Simulation summary

formula, system, theory, remark, relative TS energy (reference: neutral dangling bond alone + H2 gas + hole at Ev of GaAs) [eV]
dangling orbital on arsenic back-bonded to two Ga atoms close to where Al2O3 meets the As-terminated (001) face of GaAs, "0.7 Å into the GaAs from interface 1, the upper As-terminated (001) face of GaAs against Al2O3, total charge +1, reaction: As-H + H in a bond of the channel → bare As + H2", r2SCAN, "one path at one site in one model; the bonds that change differ from those named; only one step of a longer route, starting from an intermediate; a lower spin state wasn't relaxed; not checked against measurements", 0.43